clean Si(001)-2×1, reaction Ge2H6(g) → Ge2H5* + H* (dissociative adsorption) at the two atoms of one dimer (bare Ge and bare Ge), 2.36 nm² cell
functional: transition-state theory on HSE06-D3(BJ)//r2SCAN+rVV10
remark: r2SCAN+rVV10 missed its lab check on barriers; a barrierless path may exist
log10(k/s⁻¹) from the adsorbed state at 800 °C: 8.8
log10(k/s⁻¹) from the adsorbed state at 1000 °C: 9.3

clean (-111)-oriented slab of monoclinic HfO<sub>2</sub>, ligand transfer O* + PCl3 → O-PCl2* + Cl*, which hands Cl to a top Hf atom (originally bonded to 6 O), 1.31 nm^2 surface supercell
functional: transition-state theory on r2SCAN+rVV10
remark: not checked against measurements; the ligand ends on another atom
log10(k/s⁻¹) from the adsorbed state at 150 °C: 12.0
log10(k/s⁻¹) from the adsorbed state at 250 °C: 12.1
log10(k/s⁻¹) from the adsorbed state at 350 °C: 12.2

amorphous Si3N4 with 4.3 NH2 and 4.3 NH per nm², etch step (*N)3SiF + HF(g) + H2O(g) → (*N)2SiF2 + *NH + H2O(g) (HF breaking the Si-N back bond, with H2O as the proton's relay), initial first coordination shell of one Si: F at 1.59 Å and N at 1.73, 1.76, 1.78 Å, in-plane cell area 1.16 nm²
functional: transition-state theory on ωB97M-V//r2SCAN+rVV10
remark: r2SCAN+rVV10 missed its lab check on barriers; its edge-sharing tetrahedra may be unusually reactive; one patch of a glass that a learned potential made; one site of one small amorphous model; the surface is metastable, as it has a lower form
log10(k/s⁻¹) from the adsorbed state at 25 °C: -7.8
log10(k/s⁻¹) from the adsorbed state at 250 °C: 1.1
log10(k/s⁻¹) from the adsorbed state at 600 °C: 5.9

clean Si<sub>0.75</sub>Ge<sub>0.25</sub>(001)-(2×1) at the in-plane lattice constant of Si (−1.0% strain), reaction Al (adatom) + Si (top layer) → Al (top layer) + Si (adatom) (an adatom's exchange into the top layer), periodic surface cell, 2.36 nm²
functional: transition-state theory on r2SCAN+rVV10
remark: not checked against measurements; one random arrangement of the alloy
log₁₀ of the first-order rate constant for barrier crossing at 400 °C, in s⁻¹: 2.6
log₁₀ of the first-order rate constant for barrier crossing at 600 °C, in s⁻¹: 5.0
log₁₀ of the first-order rate constant for barrier crossing at 800 °C, in s⁻¹: 6.4
log₁₀ of the first-order rate constant for barrier crossing at 1000 °C, in s⁻¹: 7.5

SiO<sub>2</sub>(101) surface (α-cristobalite) bearing 4.9 OH/nm² as single silanols, reaction O-AlMe2* + H2O + H2O → O-AlMe(OH)* + CH4 + H2O (co-reactant's ligand exchange; following O-H* + AlMe3 → O-AlMe2* + CH4; the grafted Al is bonded to one O and one OH of the surface), periodic surface cell, 1.63 nm²
functional: transition-state theory on r2SCAN+rVV10
remark: this method missed its lab check on barriers; other bonds change too
log10(k/s⁻¹) from the adsorbed state at 100 °C: 5.2
log10(k/s⁻¹) from the adsorbed state at 200 °C: 6.8
log10(k/s⁻¹) from the adsorbed state at 300 °C: 7.9
log10(k/s⁻¹) from the adsorbed state at 400 °C: 8.6

Ge(001)-(2×1), bare except at the reaction site, reaction BH* → B* + H* (decomposition of an adsorbed fragment; the group's H moves to a surface Ge atom that is two bonds from its site) bridging the two atoms of one dimer (Ge and Ge), periodic surface cell, 2.56 nm²
functional: transition-state theory on r2SCAN+rVV10
remark: this method missed its lab check on barriers
log₁₀ of the first-order rate constant for barrier crossing at 300 °C, in s⁻¹: -2.6
log₁₀ of the first-order rate constant for barrier crossing at 400 °C, in s⁻¹: -0.2
log₁₀ of the first-order rate constant for barrier crossing at 500 °C, in s⁻¹: 1.6

Si(111), with one H on each top Si atom, etch step (*Si)2SiF2 + HF(g) + NH3(g) → (*Si)SiF3 + *SiH + NH3(g) (HF breaking the Si-Si back bond, with NH3 as the proton's relay; once the site has reacted with 1 HF), 1.15 nm² cell
functional: transition-state theory on r2SCAN+rVV10
remark: this method missed its lab check on barriers
log10 k<sub>f</sub> (s⁻¹) at 25 °C, from an intermediate over the barrier: 2.1
log10 k<sub>f</sub> (s⁻¹) at 250 °C, from an intermediate over the barrier: 6.9
log10 k<sub>f</sub> (s⁻¹) at 600 °C, from an intermediate over the barrier: 9.6

NH<sub>2</sub>- and H-covered AlN(10-10), each outermost Al bearing one NH<sub>2</sub> and each outermost N one H, reaction N-H* + ZrCp(NMe2)3 → N-Zr(C5H5)(NMe2)2* + HNMe2 (first ligand exchange), periodic surface cell, 0.93 nm²
functional: transition-state theory on HSE06-D3(BJ)//r2SCAN+rVV10
remark: r2SCAN+rVV10 missed its lab check on barriers
log10(k/s⁻¹) from the adsorbed state at 100 °C: 0.6
log10(k/s⁻¹) from the adsorbed state at 200 °C: 3.0
log10(k/s⁻¹) from the adsorbed state at 300 °C: 4.7
log10(k/s⁻¹) from the adsorbed state at 400 °C: 5.8